Crystal & Symmetry & Functional & Result \\
\hline
Zr$_{2}$Zn$_{2}$Ga & Cmmm, orthorhombic & r2SCAN meta-GGA & Zr-4d N(E$_{F}$) per eV per Zr atom 0.80; Zn-3d N(E$_{F}$) per eV per Zn atom 0.017; Ga-4s N(E$_{F}$) per eV per Ga atom 0.009; Ga-4p N(E$_{F}$) per eV per Ga atom 0.19 \\
MgRu$_{2}$Si$_{2}$ & I4/mmm, tetragonal & r2SCAN meta-GGA & Ru-4d N(E$_{F}$) per eV per Ru atom 0.34; Si-3p N(E$_{F}$) per eV per Si atom 0.092 \\
BaZn$_{3}$Sb$_{3}$ & R$\bar{3}$, rhombohedral & r2SCAN+rVV10 & Ba-5d N(E$_{F}$) per eV per Ba atom 0.13; Zn-3d N(E$_{F}$) per eV per Zn atom 0.019; Sb-5s N(E$_{F}$) per eV per Sb atom 0.008; Sb-5p N(E$_{F}$) per eV per Sb atom 0.65 \\
NbV14W & Cmmm & r2SCAN meta-GGA & Nb-4d N(E$_{F}$) per eV per Nb atom 0.68; V-3d N(E$_{F}$) per eV per V atom 1.03; W-5d N(E$_{F}$) per eV per W atom 0.56 \\
Fe$_{3}$Zn$_{4}$ & I4/mmm, tetragonal & r2SCAN meta-GGA & Fe-3d N(E$_{F}$) per eV per Fe atom 0.43; Zn-3d N(E$_{F}$) per eV per Zn atom 0.007 \\
Ni$_{3}$Cr$_{2}$Ti(PO$_{4}$)$_{6}$ & R3, rhombohedral & r2SCAN+U & Ni-3d N(E$_{F}$) per eV per Ni atom 0.44; Cr-3d N(E$_{F}$) per eV per Cr atom 0.096; Ti-3d N(E$_{F}$) per eV per Ti atom 0.017; P-3p N(E$_{F}$) per eV per P atom 0.010; O-2p N(E$_{F}$) per eV per O atom 0.28 \\
Ru2B3 & P63/mmc & r2SCAN meta-GGA & Ru-4d N(E$_{F}$) per eV per Ru atom 0.39; B-2p N(E$_{F}$) per eV per B atom 0.042 \\
SnTa$_{4}$Se$_{8}$ & P6$_{3}$/mmc, hexagonal & r2SCAN meta-GGA & Sn-5s N(E$_{F}$) per eV per Sn atom 0.009; Sn-5p N(E$_{F}$) per eV per Sn atom 0.11; Ta-5d N(E$_{F}$) per eV per Ta atom 0.67; Se-4p N(E$_{F}$) per eV per Se atom 0.090 \\